First-principles data

- BaScGeSi [Amm2, no. 38]: MACE-MPA-0 (machine-learned potential) (remark: without LO-TO splitting) highest Γ-point phonon frequency 246 cm^-1
- Al₄GeO₈ [C2/m, no. 12]: rigid-ion Morse (force field) (remark: without LO-TO splitting) highest Γ-point phonon frequency 954 cm^-1
- ordered Hf₀.₈Ti₀.₂N [I4/mmm, no. 139]: PET-MAD-S 1.6 (machine-learned potential) (remark: without LO-TO splitting) highest Γ-point phonon frequency 614 cm^-1
- Ga₂AlP₂As [P3m1, no. 156]: PET-OMAD-S (machine-learned potential) (remark: without LO-TO splitting) highest Γ-point phonon frequency 424 cm^-1
- MoRuNi [C2/m, no. 12]: MACE-MPA-0 (machine-learned potential) (remark: without LO-TO splitting) highest Γ-point phonon frequency 199 cm^-1
- ordered PtGe₀.₅Si₀.₅ [P2₁/m, no. 11]: PET-OMAD-S (machine-learned potential) (remark: without LO-TO splitting) highest Γ-point phonon frequency 380 cm^-1
- GeSSe [P3m1, no. 156]: RPBE+D3 (remark: without LO-TO splitting) highest Γ-point phonon frequency 352 cm^-1
- Sc2In3AlN6 [C2/m]: PET-OMAD-S (machine-learned potential) (remark: without LO-TO splitting) highest Γ-point phonon frequency 591 cm^-1
- ordered CuIn₀.₅Al₀.₅O₂ [P3̄m1, no. 164]: PBEsol (remark: without LO-TO splitting) highest Γ-point phonon frequency 748 cm^-1
- Bi₂InSbTe₆ [Cm, no. 8]: PET-OMat-S+D3(BJ) (machine-learned potential) (remark: without LO-TO splitting) highest Γ-point phonon frequency 149 cm^-1
- ScNbB₂ [Pmn2₁, no. 31]: PET-MAD-S 1.6 (machine-learned potential) (remark: without LO-TO splitting) highest Γ-point phonon frequency 653 cm^-1
- La₂YLuO₆ [P3m1, no. 156]: PBEsol (remark: without LO-TO splitting) highest Γ-point phonon frequency 568 cm^-1
- TiSiN2O [Cc]: PBEsol (remark: without LO-TO splitting) highest Γ-point phonon frequency 950 cm^-1
- Sb₂STe₂ [R3m, no. 160]: PBE+D3(BJ) (remark: without LO-TO splitting) highest Γ-point phonon frequency 210 cm^-1
- LaY [P3m1, no. 156]: SevenNet-0 (machine-learned potential) (remark: without LO-TO splitting) highest Γ-point phonon frequency 89 cm^-1
- In5P3As2 [I-4m2]: PBEsol (remark: without LO-TO splitting) highest Γ-point phonon frequency 317 cm^-1